Simulation summary

With HSE06-D3(BJ) on r2SCAN+rVV10 geometries, we obtain for one N2 molecule on free-standing pristine monolayer InSe (at the TS for diffusion through the layer) (remark: bonds of the sheet break open) a calculated occupied–unoccupied gap at the Brillouin-zone centre (64-atom periodic sheet) of 1.77 eV. With HSE06-D3(BJ) on r2SCAN+rVV10 geometries, we obtain for a free-standing 1H-WSe2 monolayer with one top-face Se monovacancy and a single S atom on the sheet (final site for approach from above) a calculated occupied–unoccupied gap at the Brillouin-zone centre (80-atom periodic sheet) of 2.02 eV. With HSE06-D3(BJ) on r2SCAN+rVV10 geometries, we obtain for a single HF molecule on free-standing 1H-MoS2 monolayer with a nearest top-bottom pair of S vacancies (physisorbed configuration) (remark: the molecule can also react with the sheet) a calculated occupied–unoccupied gap at the Brillouin-zone centre (79-atom periodic sheet) of 1.66 eV. With HSE06-D3(BJ) on r2SCAN+rVV10 geometries, we obtain for atomic selenium (one atom) on free-standing pristine ML 1H-WS2 (at the TS for diffusion through the layer) (remark: bonds of the sheet break open; new bonds form within the sheet) a calculated occupied–unoccupied gap at the Brillouin-zone centre (81-atom periodic sheet) of 0.75 eV. Calculations on one Si atom on isolated single-sheet h-BN with a divacancy defect (at its landing site) with HSE06-D3(BJ) on r2SCAN+rVV10 geometries yield a calculated occupied–unoccupied gap at the Brillouin-zone centre (70-atom periodic sheet) of 3.21 eV.